Compound	System	Method	Remark	net Bader charge of the adsorbate [e]	ΔWF on adsorption [eV]	ω_max of the adsorbate (harmonic) [cm^-1]
MoCp2Cl2 adsorbed on Mo(110) precovered with 1.7 (Cp) per nm²	slab cell with a surface area of 1.75 nm²	rev-vdW-DF2	an adsorbed state may be short-lived	-1.54	0.12	3151
CH₃ adsorbed on (211)-oriented rhodium after prior adsorption of 1.7 C₅H₅ groups per nm²	slab cell with a surface area of 1.78 nm²	rev-vdW-DF2	the search may have missed a lower arrangement of the layer	-0.22	-0.07	3001
H₂O adsorbed on (0001)-oriented ruthenium after prior adsorption of 1.9 C₅H₅ groups per nm²	slab cell with a surface area of 1.59 nm²	rev-vdW-DF2	-	-0.02	-0.05	3500